First-principles data

With HSE06, we obtain for the point defect Ge_Al (13-fold site) in TiFe2Al5 in I4/mmm (on 1 of 20 sublattice sites) (remark: doubtful: the cells may differ in a second way, such as a distortion that only some of them made, so their differences needn't come from the stated change) a DOS near E_F (about ±0.4 eV) of 0.252 states/eV per atom, a spin polarization around the Fermi energy of -4.62 %, a net magnetic moment of the simulation cell (spin only) of 19.49 μ_B and a maximum atom-resolved spin moment of 2.877 μ_B.
With PBEsol, we obtain for ScAu4Zn3 in P4/mmm a DOS near E_F (about ±0.4 eV) of 0.357 states/eV per atom.
Calculations on Ba3In2Ge4 in C2/m with optB88-vdW yield a DOS near E_F (about ±0.4 eV) of 0.237 states/eV per atom.
With OFR2, we obtain for the point defect Fe_Si in Co2HfSi2 in I4/mmm (on 1 of 10 sublattice sites) a DOS near E_F (about ±0.4 eV) of 0.599 states/eV per atom.
With HISS, we obtain for the point defect In_Au (site 2 of 3) in La2Au4AgGa3 in C222 (on 1 of 12 sublattice sites) a DOS near E_F (about ±0.4 eV) of 0.424 states/eV per atom.
Calculations on a vanadium atom occupying a Hf lattice site (site 2 of 2) in Hf5NbN6 in R32 (on 1 of 20 sublattice sites) with r2SCAN+SOC yield a DOS near E_F (about ±0.4 eV) of 0.295 states/eV per atom.
With optPBE-vdW, we obtain for the neutral point defect V_Fe (next to 6 Co and 6 Ni) in Fe2Co2PtNi3 in Pmm2 (cell size N_atoms = 32) a DOS near E_F (about ±0.4 eV) of 0.982 states/eV per atom, a spin polarization around the Fermi energy of -52.41 %, a net magnetic moment of the simulation cell (spin only) of 42.01 μ_B and a maximum atom-resolved spin moment of 2.878 μ_B.
With PBEsol, we obtain for the point defect As_Se (next to 1 Nb and 2 Zr) in a sheet of Zr2NbSe6 (on 1 of 18 sublattice sites) (remark: doubtful) a DOS near E_F (about ±0.4 eV) of 0.337 states/eV per atom.